Computed values

Compound, Symmetry, System, Functional, Remark, Result
OsRuAl4, No. 12, "(100) slab, 4.2 Å thick", GGA-PBEsol, -, surface energy 1.96 J/m2
Li2AuGa, No. 216, "(110) slab, 6.5 Å thick", GGA-PBEsol, -, E_vac − EF 3.78 eV
Nb2VCN2, No. 139, "(001) slab, 20.0 Å thick", PBE+rVV10L, doubtful, surface energy 0.78 J/m2
Ni2SiGe, No. 26, -, rev-vdW-DF2, -, DOS near EF (about ±0.2 eV) 0.256 states/eV per atom
CdZn2O3, R3, -, DFT-LDA, -, calculated energy gap between occupied and unoccupied states 0.153 eV
SnGe2SeTe2, P3m1, "(11-20) surface, 4.2 Å film", GGA-PBEsol, -, calculated electronic band gap 0.87 eV
pyrite-type copper diselenide, -, "Co_{Cu} defect, on 1 of 8 sublattice sites", GGA-PBEsol, -, substitution energy -0.90 eV
In4PSb3, Cm, -, GGA-PBEsol, -, volume per atom 32.1 Å3/atom
tantala (Ta2O5), No. 65, "(010) slab, 13.1 Å thick", MACE-MPA-0 (machine-learned potential), -, surface energy 0.69 J/m2
Sb4Se3Te3, No. 12, "2D slab, 2 layers thick", r2SCAN+D3(BJ), -, electron band mass 0.11 m_0
lutetium(III) selenide (Lu2Se3), No. 71, "(010) slab, 5.5 Å thick", PBE0@PBE, -, electron affinity χ 3.14 eV
Ag2HgSiTe4, No. 121, "(100) slab, 6.3 Å thick", rev-vdW-DF2, -, electron affinity χ 4.09 eV
boron nitride (BN), -, 2D slab, HSE06@PBE, -, calculated electronic band gap 5.64 eV
Sr-122 (SrFe2As2), -, "(101) surface slab, ≈8 Å thick, As → Bi substitution at the outermost As sites", DFT-LDA, -, calculated electronic band gap 0.00 eV
BiSbSe2Te, R3m, "sheet, 2 layers", optB88-vdW, doubtful, electron affinity χ 5.19 eV
H2CrO2, No. 36, "2D slab, 1 ML", r2SCAN+rVV10, not the ground state; doubtful, harmonic mean of the directional hole effective masses 2.299 m_0
2H-WS2, P63/mmc, "neutral S vacancy, 24-atom cell, W-rich", vdW-DF-cx, doubtful: it includes the strain energy of another functional's geometry, energy of formation 2.10 eV
HfMoCN, P3m1, "(11-20) surface, 8.8 Å film", DFT-LDA, -, surface energy 3.14 J/m2
SnSb2Se2Te2, R3m, "sheet, 1 layer", vdW-DF-cx, doubtful, VBM depth below vacuum 4.57 eV
HfZrS4, No. 14, "(010) slab, 9.4 Å thick", HSE06@PBE, -, calculated minimum direct band gap 1.836 eV
Ti3CrN4, No. 123, "Cl_{N} defect (next to 6 Ti), on 1 of 16 sublattice sites", GGA-PBEsol, -, DOS near EF (about ±0.4 eV) 0.409 states/eV per atom; electron spin polarization in an energy window around EF -1.67 %; total magnetization of the cell 9.309 Bohr magnetons; maximum spin magnetic moment on a single atom 1.974 Bohr magnetons
D022 tantalum trialuminide, -, "neutral V_{Ta} defect, supercell size: 36 atoms", GGA-PBE, -, average outward movement of the atoms coordinating the defect site -0.033 Å; maximum host-atom displacement 0.133 Å
InGaTe2, -, sheet, MS2, doubtful: it includes the strain energy of another functional's geometry, E_form -0.30 eV atom⁻¹
Nb4C3N2, C2/m, -, DFT-LDA, -, calculated electronic band gap 0.00 eV